First-principles data

[SOGGA11] orthorhombic ZnGeN2 (Pna21), +0.75% biaxial strain in the (001) plane: energy difference ΔE with respect to the unstrained lattice = 1.293 meV/atom, avg. in-plane stress (+ = tension) = 2.798 GPa
[r2SCAN meta-GGA] rutile germanium(IV) oxide (No. 136), +1.6% uniaxial strain along [001], other dimensions held: energy difference ΔE with respect to the unstrained lattice = 3.807 meV/atom, uniaxial stress (tension positive) = 8.767 GPa
[PET-OMat-S+D3(BJ) (machine-learned potential)] ZrTeS4 (No. 10), +1.8% shear strain between [100] and [010]: energy difference ΔE with respect to the unstrained lattice = 0.216 meV/atom, shearing stress = 0.172 GPa
[rVV10] silicon monophosphide (SiP) (No. 12), +1.5% uniaxial strain along [010]: energy difference ΔE with respect to the unstrained lattice = 2.115 meV/atom, uniaxial stress (tension positive) = 2.079 GPa
[r2SCAN meta-GGA] CuSrSeF (No. 129), -2% uniaxial strain along [110]: energy difference ΔE with respect to the unstrained lattice = 1.532 meV/atom, uniaxial stress (tension positive) = -1.366 GPa
[DFT (PBEsol)] Zn2CdMgO4 (No. 119), +3% biaxial strain in the (001) plane: energy difference ΔE with respect to the unstrained lattice = 10.43 meV/atom, avg. in-plane stress (+ = tension) = 5.319 GPa
[PET-MAD-S 1.6 (machine-learned potential)] PbSnSSe (R-3m), -3% biaxial strain in the (0001) plane, other dimensions held: energy difference ΔE with respect to the unstrained lattice = 18.11 meV/atom, avg. in-plane stress (+ = tension) = -3.769 GPa
[DFT (PBEsol)] AlCdAsSe (No. 160), -3% biaxial strain in the (0001) plane: energy difference ΔE with respect to the unstrained lattice = 16.97 meV/atom, avg. in-plane stress (+ = tension) = -3.691 GPa